Calculated properties

Y2SrS3 (space group P-3m1), Se_S center (next to 6 Y), 1 in every 12 substituted; HSE12s; electronic DOS in a window of about ±0.4 eV centered on the Fermi energy 0.278 states/eV per atom
Al6CuRu5 (space group C2/m); HSEsol; electronic DOS in a window of about ±0.4 eV centered on the Fermi energy 0.275 states/eV per atom
NbTi4HfN6 (space group Pm); rev-vdW-DF2; electronic DOS in a window of about ±0.4 eV centered on the Fermi energy 0.410 states/eV per atom
NiY2N2 (space group I4/mmm); hybrid DFT (HSE06); electronic DOS in a window of about ±0.4 eV centered on the Fermi energy 0.065 states/eV per atom
AuV5 (space group Cmmm), neutral vanadium on the Au site, supercell size: 24 atoms; hybrid DFT (HSE06); electronic DOS in a window of about ±0.4 eV centered on the Fermi energy 0.735 states/eV per atom
SnPtSSe3 (space group P3m1), neutral Sn vacancy, 24-atom cell; r2SCAN+D3(BJ); electronic DOS in a window of about ±0.4 eV centered on the Fermi energy 0.522 states/eV per atom
Pd6Sb2P (space group P31m); OFR2; electronic DOS in a window of about ±0.4 eV centered on the Fermi energy 0.549 states/eV per atom
LaMg3Ca2 (space group P4/mmm); MS-B86bl; electronic DOS in a window of about ±0.4 eV centered on the Fermi energy 0.911 states/eV per atom
GaNiRh2Sc4 (space group R-3m), Y_Sc center (next to 1 Ga, 3 Ni, 4 Rh and 6 Sc), 1 in every 16 substituted; DFT (PBEsol); electronic DOS in a window of about ±0.4 eV centered on the Fermi energy 0.614 states/eV per atom
WTiZr3Si3 (space group P-6c2), Sc_Zr center, 1 in every 12 substituted; r2SCAN-L; electronic DOS in a window of about ±0.4 eV centered on the Fermi energy 0.565 states/eV per atom
Co2CuTe4 (space group I41/amd), Sb_Te center, 1 in every 16 substituted; DFT (PBEsol); electronic DOS in a window of about ±0.4 eV centered on the Fermi energy 0.419 states/eV per atom
Sn3Pd2IrLa3 (space group P-62m), La_i[0] center, supercell size: 27 atoms; DFT (r2SCAN); electronic DOS in a window of about ±0.4 eV centered on the Fermi energy 0.439 states/eV per atom
Mo3Zr3N4 (space group R32), Ta_Zr center, 1 in every 12 substituted; HSE03; electronic DOS in a window of about ±0.4 eV centered on the Fermi energy 0.417 states/eV per atom
InCo3N (space group Pm-3m), Cd_In center, 1 in every 7 substituted; r2SCAN+rVV10; electronic DOS in a window of about ±0.4 eV centered on the Fermi energy 0.406 states/eV per atom; spin polarisation in the vicinity of the Fermi level -52.24 %; total spin moment ms of the cell 23.45 μ_B; maximum spin magnetic moment on a single atom 1.155 μ_B
Cu2Co5 (space group P3m1); HSE12s; electronic DOS in a window of about ±0.4 eV centered on the Fermi energy 0.324 states/eV per atom; spin polarisation in the vicinity of the Fermi level -35.29 %; maximum spin magnetic moment on a single atom 2.209 μ_B
WMo5N6 (space group R32), neutral Mo vacancy (site 1 of 3), 48-atom cell; DFT (r2SCAN); electronic DOS in a window of about ±0.4 eV centered on the Fermi energy 0.491 states/eV per atom